Simulation summary

formula & system & method & remark & Bader charge of the Si atom (defect charge +3) [e] \\
\hline
gallium nitride & Si_N defect & DFT (r2SCAN) & may be far off, from a poor partition & 1.35 \\